HfFe2Ge (Fm-3m), (110) surface, 4.2 Å film
functional: LDA+SOC
magnetic moment per atom: 0.3 μB per atom

CuBSSe(010) surface (Cc, monoclinic), 7.2 Å thick film
functional: hybrid DFT (HSE06)
mean nearest-neighbour distance: 2.039 Å
film thickness t from the outermost nuclear positions: 6.615 Å
shortest interatomic distance: 1.877 Å

ordered Sn0.8Ge0.2S0.8Se1.2 (P3m1, trigonal), In substituting for Sn (InSn) (site 2 of 4), 1/12 substitution
functional: LAK
calculated largest E_g near the Fermi energy: 0.393 eV
calculated energy gap between occupied and unoccupied states: 0.000 eV

Fe4Pt3Ni7 (P4/mmm, tetragonal), Mn substituting for Ni (MnNi) (site 1 of 4), 14.3% Mn doping
functional: PBEsol+DMFT
maximum PM-phase persistent d-shell moment: 3.245 μ_B
largest instantaneous d-shell magnetic moment: 3.488 μ_B

Nb3O2N (P4/mmm)
functional: SOGGA
density of states N(E) averaged over approximately E_F ± 0.4 eV: 0.244 states/eV per atom
mixing energy relative to NbO and NbN in the Pm-3m structure: -101.8 meV atom⁻¹

La3Bi2S(11-20) surface (P-3m1, trigonal), 4.5 Å thick film
functional: hybrid DFT (HSE06)
density of states N(E) averaged over approximately E_F ± 0.2 eV: 0.377 states/eV per atom

InSe, film with its surfaces parallel to the (001) planes, approx. thickness 9 Å, Al instead of the outermost In
functional: DFT (r2SCAN)
calculated E_gap: 0.0 eV

SrAl4O7 (C2/c), Na substituting for Al (site 1 of 2), 1 in 8
functional: DFT (LDA)
remark: doubtful: it includes the strain energy of another functional's geometry
ΔE_sub: 8.7 eV